Calculated properties

Crystal  Space group  Case  Method  Remark  Result
hafnium silicate  I4₁/amd  Co interstitial  DD-RSH-CAM  a lower state may be missing; not converged with the cell's size; less sure for a partly filled d or f shell; the carriers may be the host's own; a charge may not be stable; this method missed its lab check  (+4/+3) level relative to the valence band maximum 0.88 eV; (+4/+3) level's depth below the conduction band minimum 8.01 eV
extra Ag atom in ordinary-density amorphous SiO₂ built by bond switching  -  mean over cells' lowest sites  PBEsol on r²SCAN geometries  not checked against measurements; the glass is a bond-switching model; inside a band  (+2/+1) level relative to the valence band maximum -0.81 eV
YAG (Y3Al5O12)  Ia-3d  Cd on Al's site, on the 16a site with 6 O neighbours at a mean 1.92 Å  r²SCAN with HSE06 band edges + a polaron self-interaction correction  may be too deep; the host's gap may be too narrow; this method missed its lab check  (0/-1) level relative to the valence band maximum 1.68 eV; (0/-1) level's depth below the conduction band minimum 4.57 eV
ordered Ga₀.₁₂₅Al₀.₈₇₅N  Cm  Al-site Nb, an ordered alloy, on the 4b site with 4 N neighbours at a mean 1.89 Å  r²SCAN with HSE06 band edges  less sure for a partly filled d or f shell; the host's gap may be too narrow  (+2/+1) level relative to the valence band maximum 2.86 eV; (+2/+1) level's depth below the conduction band minimum 2.37 eV; (+1/0) level relative to the valence band maximum 3.60 eV; (+1/0) level's depth below the conduction band minimum 1.62 eV